We ran r²SCAN+rVV10 on C₁₂H₄₀As₂Mn₃N₈S₈ (space group P1̄) and found that its overall nucleus-to-nucleus thickness of the 2D sheet is 12.14 Å, its bulk interlayer spacing is 10.32 Å and its minimum interatomic separation between neighbouring layers is 2.15 Å.
When Cl₆ZnZr (space group P3̄1c) is calculated with r²SCAN+rVV10, the overall nucleus-to-nucleus thickness of the 2D sheet is 2.83 Å, the layer strain upon isolation from the bulk is 0.3 %, the bulk interlayer spacing is 5.87 Å and the minimum interatomic separation between neighbouring layers is 3.65 Å.
We ran r²SCAN+rVV10 on P₂S₆Ti (space group R3) and found that its overall nucleus-to-nucleus thickness of the 2D sheet is 3.21 Å, its layer strain upon isolation from the bulk is 0.3 %, its bulk interlayer spacing is 6.36 Å and its minimum interatomic separation between neighbouring layers is 3.68 Å.
We ran r²SCAN+rVV10 on Br₂GeY₂ (space group R3̄m) and found that its overall nucleus-to-nucleus thickness of the 2D sheet is 6.69 Å, its layer strain upon isolation from the bulk is 0.0 %, its bulk interlayer spacing is 9.77 Å and its minimum interatomic separation between neighbouring layers is 3.90 Å.
When Bi₃Br₇Te (space group P3m1) is calculated with r²SCAN+rVV10, the overall nucleus-to-nucleus thickness of the 2D sheet is 3.72 Å, the layer strain upon isolation from the bulk is 0.4 %, the bulk interlayer spacing is 6.49 Å and the minimum interatomic separation between neighbouring layers is 3.83 Å.
We ran r²SCAN+rVV10 on Ta2CTeS (space group P3m1) and found that its overall nucleus-to-nucleus thickness of the 2D sheet is 5.92 Å, its layer strain upon isolation from the bulk is 0.0 %, its bulk interlayer spacing is 9.15 Å and its minimum interatomic separation between neighbouring layers is 3.75 Å.
When C₅H₈NO₈PSr₂ (space group P1̄) is calculated with r²SCAN+rVV10, the overall nucleus-to-nucleus thickness of the 2D sheet is 10.43 Å, the bulk interlayer spacing is 10.92 Å and the minimum interatomic separation between neighbouring layers is 1.80 Å.
When As2O3 (space group P21) (layer: kind 1 of 2) is calculated with r²SCAN+rVV10, the overall nucleus-to-nucleus thickness of the 2D sheet is 2.07 Å, the bulk interlayer spacing is 4.31 Å and the minimum interatomic separation between neighbouring layers is 2.89 Å.
We ran r²SCAN+rVV10 on NaSeBr4 (space group P-1) and found that its overall nucleus-to-nucleus thickness of the 2D sheet is 3.16 Å, its bulk interlayer spacing is 6.06 Å and its minimum interatomic separation between neighbouring layers is 3.64 Å.
We ran r²SCAN+rVV10 on Ca2AtBr3 (space group R-3m) and found that its overall nucleus-to-nucleus thickness of the 2D sheet is 4.06 Å, its layer strain upon isolation from the bulk is 0.0 %, its bulk interlayer spacing is 6.69 Å and its minimum interatomic separation between neighbouring layers is 4.04 Å.
We ran r²SCAN+rVV10 on CrF₂S₆ (space group C2/m) and found that its overall nucleus-to-nucleus thickness of the 2D sheet is 3.34 Å, its bulk interlayer spacing is 5.27 Å and its minimum interatomic separation between neighbouring layers is 2.93 Å.
When C₁₀H₈AgClN₂ (space group C2/c) is calculated with r²SCAN+rVV10, the overall nucleus-to-nucleus thickness of the 2D sheet is 5.35 Å, the bulk interlayer spacing is 6.66 Å and the minimum interatomic separation between neighbouring layers is 2.80 Å.